We ran PET-OMat-S (machine-learned potential) on the neutral Cu_Al defect (site 2 of 3) in IrNiCu2Al4 (Cmm2) (pure-element reservoirs, 32-atom supercell) and found that its defect formation energy is 0.6 eV.
When the neutral V_Hf defect in ordered Hf0.2Zr0.2Ti0.6N (R3m) (pure-element reservoirs, 40-atom supercell) is calculated with r2SCAN, the defect formation energy is 2.2 eV.
When the neutral V_Ni defect in Rh4Ni (I4/mmm) (supercell size: 25 atoms, chemical potential limit: Rh-rich) is calculated with r²SCAN+rVV10, the defect formation energy is 1.7 eV.
When the neutral O_i defect in Al3PSb2 (Pm) (pure-element reservoirs, 48-atom supercell) is calculated with r2SCAN, the defect formation energy is -2.7 eV.
When a neutral W-on-Mo antisite in TaWMo2 (P4/mmm) (32-atom cell, from the pure elements) is calculated with r2SCAN, the defect formation energy is 0.1 eV.
When the neutral V_W defect (next to 2 Ta and 6 W) in TaW8 (I4/mmm) (supercell size: 27 atoms, chemical potential limit: Ta-rich) is calculated with PET-MAD-S 1.6 (machine-learned potential), the defect formation energy is 3.0 eV.
We ran PBEsol on the neutral V_O defect (site 2 of 3) in BaSn2O3 (Pca2_1) (pure-element reservoirs, 24-atom supercell) and found that its defect formation energy is 3.9 eV.
When the neutral Zn_Sb defect in Rh4Zn3Sb (I4/mmm) (pure-element reservoirs, 32-atom supercell) is calculated with PET-MAD-S 1.6 (machine-learned potential), the defect formation energy is -0.1 eV.
We ran MACE-MPA-0 (machine-learned potential) on the neutral V_Zn defect in Fe2IrZn (Cmmm) (pure-element reservoirs, 32-atom supercell) and found that its defect formation energy is 1.5 eV.
We ran HSE06 on the neutral Mg_Sn defect in MgGaSnN3 (Cc) (pure-element reservoirs, 36-atom supercell) and found that its defect formation energy is 2.2 eV.
When a neutral Al-on-Co antisite in CoAl3 (Cmcm) (24-atom cell, Al-rich) is calculated with PBEsol, the defect formation energy is 0.8 eV.
We ran SOGGA on the neutral V_Zr defect (site 1 of 3) in Zr5SnSb2 (C2/c) (pure-element reservoirs, 32-atom supercell) (remark: doubtful: it includes the strain energy of another functional's geometry) and found that its defect formation energy is 2.3 eV.